DFT (r2SCAN) gives the (010) face of CsRb2GaOS2 [P21/c, No. 14] a γ_surf of 0.30 J m-2.
DFT (r2SCAN) gives the (110) face of TmH2 (thulium dihydride) [Fm-3m, No. 225] a γ_surf of 1.24 J m-2.
DFT (r2SCAN) gives FeNi4Cu [C2/m] a cell volume per atom of 10.8 Å³/atom.
DFT (r2SCAN) predicts that Mg2AlB4O [R-3m, No. 166] has a lowest principal value of ρe-ph at 300 K from r2SCAN with any correction for spin-orbit interaction of 4.04 uOhm cm.
hybrid DFT (HSE06) gives ordered Hg0.5Cd0.5SnP2 [I-4, No. 82] a calculated electronic band gap of 0.80 eV.
DD-r2SCANH with spin-orbit coupling gives ordered Ga0.5Al0.5N [Pmn21, No. 31] a bandgap difference (lowest direct − fundamental, DD-r2SCANH) of 0.06 eV.
DFT (r2SCAN) predicts that CsLiMoO4 [F-43m] has a net magnetic moment μ of 0.00 μB/atom.
r2SCAN+U predicts that NaYVWO6 [P21, No. 4] (gap: own, wavelength: 589, thickness: 30) has a calculated energy of the absorption threshold above the fundamental gap of 0.17 eV, a calculated EP at the smallest direct gap of 0.05 eV, an index of refraction at 589 nm of 0.53 and a Δn at 589 nm of 0.233.